MgHfSb2 (space group R-3m), on the lattice of MgHfBi2
functional: DFT-LDA
mean density of states in a window of roughly ±0.2 eV centred on E$_{F}$: 0.338 states/eV per atom
mean Fermi velocity ⟨v$_{F}$⟩: 5.607 10⁵ m/s

tetragonal TaNb$_{2}$B$_{2}$ (space group P4/mbm), +1.5% biaxial strain in the (001) plane
functional: GGA-PBE
mean density of states in a window of roughly ±0.2 eV centred on E$_{F}$: 0.294 states/eV per atom
strain energy E$_{s}$: 8.986 meV/atom
average in-plane stress (tensile positive): 7.621 GPa